rev-vdW-DF2 predicts that the band of the Si-O stretch of OH bonded to Si (mixed with the bend of OH bonded to Si; motion of the slab's own bonds; the higher in wavenumber of 2 such; 2 modes per cell) at the reacting site before the step O-SiMe3* + AlMe2(OiPr) → O-AlMe(OiPr)* + SiMe4 (earlier: SiMe3(NMe2) binds at O-H and loses NMe2 as HNMe2) on α-cristobalite SiO2(101) with 4.9 single silanols per nm² (1.6 nm² cell) (remark: not checked against measurements) has an infrared intensity (per cell, field normal to the surface) of 2.5 km/mol.